DFT (LDA) gives Au5Sb (space group R32, #155) a density of 17.09 g/cm³, a mean distance to the nearest neighbour of 2.862 Å, a lattice constant a of 5.181 Å, a lattice constant c of 13.87 Å and a mean distance from the Sb site to its 12 nearest neighbours of 2.947 Å.
DFT-PBEsol gives ordered Hf0.25Zr0.25Ti0.5O2 (space group P422, #89) (-1.5% [110] uniaxial strain) an energy relative to the unstrained cell of 1.442 meV/atom and a uniaxial stress, positive in tension of -2.799 GPa.
PET-OMAD-S (machine-learned potential) predicts that ZrGeSi2O8 (space group P3m1) has a volume of 20.8 Å³/atom.
DFT-PBE predicts that HfSi (space group P63/mmc, #194) (at 6 GPa) has a change in volume of -4.891 %.
MACE-MPA-0 (machine-learned potential) gives ordered Sc0.5In0.375Al0.125N (space group Pm, #6) a lowest optical phonon at the zone centre (negative if imaginary) of 90.92 cm⁻¹.
optB88-vdW predicts that WN (space group Fm-3m) has a theoretical band gap of 0.00 eV.
RPBE predicts that ordered SnS0.5Te0.5 (space group P4/mmm, #123) (at 1 GPa) has a lowest optical phonon at the zone centre (negative if imaginary) of -118.5 cm⁻¹.
DFT-PBEsol gives VCo2Ge (space group Fm-3m, #225) a magnetic moment of 0.69 μB/atom.
GFN1-xTB (tight binding) gives AlB7P8 (space group Imm2, #44) (at 0.5 GPa) a density of states within about 0.4 eV of the Fermi level of 0.103 states/eV per atom.
rev-vdW-DF2 predicts that SiGe5Sb8 (space group Pm) has a density of states within about 0.4 eV of the Fermi level of 0.310 states/eV per atom.
DFT-PBEsol predicts that ordered Mg0.75Cd0.25O (space group Pm-3m, #221) (under biaxial strain of +1% in the (110) plane) has a volume of 10.8 Å³/atom.
rev-vdW-DF2 predicts that ZnSnPAs (space group Pmm2, #25) (uniaxial [010] strain of +1%, laterally clamped) has an energy relative to the unstrained cell of 0.911 meV/atom and a uniaxial stress, positive in tension of 1.105 GPa.